| Compound | Case | Functional | Remark | Result |
|---|---|---|---|---|
| zinc blende Al₀.₇₅Sc₀.₂₅N co-doped with 2.08% Mg and 2.08% Zr on the cation sites | stress-free, one quasi-random Al34Sc12ZrMgN48 cell | r²SCAN+rVV10 | not checked against measurements | energy relative to the wurtzite phase 111.3 meV per formula unit |
| HBr/TiO₂(110) (rutile, 7.8 molecules nm⁻² adsorbed on the clean surface) | removal of one surface atom as H2O(g), 1.15 nm² cell | r²SCAN+rVV10 | not checked against measurements; a rebuilt layer, which a real surface needn't reach; an upper bound; sensitive to the slab's thickness | removal energy (at the easiest site found, with any ligands taken from the surface) 0.78 eV |